Simulation summary

At the transition-state theory on rev-vdW-DF2//r²SCAN+rVV10 level, the etch step (*Ge)2(*SiH)GeF + HF(g) + H2O(g) → (*Ge)(*SiH)GeF2 + *GeH + H2O(g) (HF breaking the Ge-Ge back bond, with H2O as the proton's relay) on Si$_{0.5}$Ge$_{0.5}$(100) (2×1) reconstruction with one H on each atom of the dimers (1.22 nm² supercell) (remark: r2SCAN+rVV10 missed its lab check on barriers; one random arrangement of the alloy) shows a log10 of the surface reaction rate constant in s⁻¹ at 25 °C, from the adsorbed state of -11.8, a log10 of the surface reaction rate constant in s⁻¹ at 250 °C, from the adsorbed state of -1.8 and a log10 of the surface reaction rate constant in s⁻¹ at 600 °C, from the adsorbed state of 3.6.

At the transition-state theory on r²SCAN+rVV10 level, the reaction AsH3(g) → AsH2* + H* (dissociative adsorption) at the two atoms of one dimer (bare Ge and bare Ge) on otherwise chlorine-terminated Ge(001) 2x1 surface (2.56 nm² supercell) (remark: this method missed its lab check on barriers) shows a log10 of the surface reaction rate constant in s⁻¹, starting from the adsorbed state, at 300 °C of 6.0, a log10 of the surface reaction rate constant in s⁻¹, starting from the adsorbed state, at 400 °C of 7.0 and a log10 of the surface reaction rate constant in s⁻¹, starting from the adsorbed state, at 500 °C of 7.7.

According to transition-state theory on rev-vdW-DF2//r²SCAN+rVV10, the reaction Hf-O-H* + InMe3 → Hf-O-InMe2* + CH4 (next cycle's ligand exchange; following O-H* + HfCl4 → O-HfCl3* + HCl and then O-HfCl3* + H2O → O-HfCl2(OH)* + HCl and then O-HfCl2(OH)* + H2O → O-HfCl(OH)2* + HCl and then O-HfCl(OH)2* + H2O → O-Hf(OH)3* + HCl; the grafted Hf is bonded to one O and one OH of the surface) on hydroxylated (101) surface of α-cristobalite SiO$_{2}$, 4.9 OH nm⁻², all single silanols (1.63 nm² supercell) (remark: r2SCAN+rVV10 missed its lab check on barriers) has a log10 of the surface reaction rate constant in s⁻¹, starting from the adsorbed state, at 300 °C of 8.1 and a log10 of the surface reaction rate constant in s⁻¹, starting from the adsorbed state, at 400 °C of 8.7.

At the transition-state theory on r²SCAN+rVV10 level, the reaction Cl* + H* → HCl(g) (recombinative desorption) at the two atoms of one dimer (Si-Cl and Si-H) on otherwise clean Si(001)-2×1 with one As atom substituted at the nearest equivalent top-layer site that is not bonded to the site (2.36 nm² supercell) (remark: this method missed its lab check on barriers; the products lie above the transition state; the saddle may be that of another motion) shows a log10 of the rate constant in s⁻¹ at 400 °C of -6.1, a log10 of the rate constant in s⁻¹ at 600 °C of -1.3, a log10 of the rate constant in s⁻¹ at 800 °C of 1.7 and a log10 of the rate constant in s⁻¹ at 1000 °C of 3.8.

According to transition-state theory on r²SCAN+rVV10, the etch step (*Si)2(*SiH)Si(OH) + HF(g) + H2O(g) → (*Si)2(*SiH)SiF + H2O(g) + H2O(g) (HF replacing OH, with H2O as the proton's relay) on Si(100)-(2×1) with one OH and one H on each dimer, all OH on the same side of the dimer row (1.18 nm² supercell) (remark: this method missed its lab check on barriers; a higher saddle may lie on the way; the products lie above the transition state) has a log10 of the surface reaction rate constant in s⁻¹ at 25 °C, from the adsorbed state of -0.2, a log10 of the surface reaction rate constant in s⁻¹ at 250 °C, from the adsorbed state of 4.8 and a log10 of the surface reaction rate constant in s⁻¹ at 600 °C, from the adsorbed state of 7.3.

At the transition-state theory on r²SCAN+rVV10 level, the reaction O-H* + O-Mg(C5H5)* → (O)2Mg* + CpH (later ligand exchange; following O-H* + MgCp2 → O-Mg(C5H5)* + CpH; the grafted Mg is bonded to one O and two OH of the surface) on α-phase Al$_{2}$O$_{3}$(0001) surface after hydroxylation, with an areal density of bridging OH of 15.3 nm⁻² (1.37 nm² supercell) (remark: this method missed its lab check on barriers; the products lie above the transition state) shows a log10 of the rate constant in s⁻¹ at 100 °C of 2.0, a log10 of the rate constant in s⁻¹ at 200 °C of 4.2, a log10 of the rate constant in s⁻¹ at 300 °C of 5.7 and a log10 of the rate constant in s⁻¹ at 400 °C of 6.7.

At the transition-state theory on ωB97M-V//r²SCAN+rVV10 level, the reaction O-H* + SnMe4 → O-SnMe3* + CH4 (first ligand exchange) on wurtzite-phase ZnO(0001) ALD starting surface with 5.6 bridging hydroxyls (OH) per nm² (1.08 nm² supercell) (remark: r2SCAN+rVV10 missed its lab check on barriers; the polar slab has an unscreened field) shows a log10 of the surface reaction rate constant in s⁻¹, starting from the adsorbed state, at 100 °C of 2.2, a log10 of the surface reaction rate constant in s⁻¹, starting from the adsorbed state, at 200 °C of 4.3, a log10 of the surface reaction rate constant in s⁻¹, starting from the adsorbed state, at 300 °C of 5.7 and a log10 of the surface reaction rate constant in s⁻¹, starting from the adsorbed state, at 400 °C of 6.6.

At the transition-state theory on ωB97M-V//r²SCAN+rVV10 level, the reaction Mo(CO)6 → Mo(CO)5* + CO (neutral ligand's displacement) on hydroxylated m-HfO$_{2}$($\bar{1}$11) with 2.3 terminal and 2.3 bridging OH groups per nm² (1.31 nm² supercell) (remark: not checked against measurements; a more strongly bound state lies off this path; the barrier may be largely the molecule's release from another site) shows a log10 of the surface reaction rate constant in s⁻¹, starting from the adsorbed state, at 100 °C of -3.6, a log10 of the surface reaction rate constant in s⁻¹, starting from the adsorbed state, at 200 °C of -0.1, a log10 of the surface reaction rate constant in s⁻¹, starting from the adsorbed state, at 300 °C of 2.1 and a log10 of the surface reaction rate constant in s⁻¹, starting from the adsorbed state, at 400 °C of 3.7.

According to transition-state theory on rev-vdW-DF2//r²SCAN+rVV10, the etch step (*C)2SiF2 + HF(g) + H2O(g) → (*C)SiF3 + *CH + H2O(g) (HF breaking the Si-C back bond, with H2O as the proton's relay; once the site has reacted with 1 HF) on hydrogen-terminated 4H-SiC(0001) with one Si-H bond per top-layer Si atom (cell area 0.98 nm²) (remark: r2SCAN+rVV10 missed its lab check on barriers; on the hexagonally stacked one of this polytype's two terraces) has a log10 k (k in s⁻¹, reaction from the adsorbed state, 25 °C) of -27.7, a log10 k (k in s⁻¹, reaction from the adsorbed state, 250 °C) of -11.6 and a log10 k (k in s⁻¹, reaction from the adsorbed state, 600 °C) of -3.0.

At the transition-state theory on RPBE//r²SCAN+rVV10 level, the reaction PH3(g) → PH2* + H* (dissociative adsorption; PH2 goes to the Si atom and H to the Sb atom) at the two atoms of one dimer (bare Si and bare Sb) on clean Si(001)-(2×1) (2.36 nm² supercell) (remark: r2SCAN+rVV10 missed its lab check on barriers; the adsorbed state is at another site) shows a log10 of the surface reaction rate constant in s⁻¹, starting from the adsorbed state, at 400 °C of 3.5, a log10 of the surface reaction rate constant in s⁻¹, starting from the adsorbed state, at 600 °C of 5.6, a log10 of the surface reaction rate constant in s⁻¹, starting from the adsorbed state, at 800 °C of 7.0 and a log10 of the surface reaction rate constant in s⁻¹, starting from the adsorbed state, at 1000 °C of 7.9.

At the transition-state theory on RPBE//r²SCAN+rVV10 level, the reaction O-Sn(iPr)(NMe2)2* + H2O → O-Sn(iPr)(NMe2)(OH)* + HNMe2 (co-reactant's ligand exchange; following O-H* + Sn(iPr)(NMe2)3 → O-Sn(iPr)(NMe2)2* + HNMe2; the grafted Sn is bonded to two O of the surface) on amorphous InGaZnO$_{4}$ with 6.9 OH/nm² (1.16 nm² supercell) (remark: r2SCAN+rVV10 missed its lab check on barriers; one patch of a glass that a learned potential made) shows a log10 of the surface reaction rate constant in s⁻¹, starting from the adsorbed state, at 300 °C of 7.6 and a log10 of the surface reaction rate constant in s⁻¹, starting from the adsorbed state, at 400 °C of 8.4.

At the transition-state theory on ωB97M-V//r²SCAN+rVV10 level, the reaction Mg(C5H5)2(g) + H* → MgC5H5* + C5H6(g) (exchange with a surface group; the molecule's C atom bonds to the surface group's H atom, and the rest of the molecule stays on the surface) at a surface N atom on Al$_{0.25}$Ga$_{0.75}$N (000$\bar{1}$) face covered with adsorbed hydrogen (0.75 ML H coverage, 1.04 nm² surface cell) (remark: not checked against measurements; crowded by its periodic images; one random arrangement of the alloy) shows a log10 of the rate constant in s⁻¹ from an intermediate at 700 °C of 4.6, a log10 of the rate constant in s⁻¹ from an intermediate at 900 °C of 6.0 and a log10 of the rate constant in s⁻¹ from an intermediate at 1100 °C of 6.9.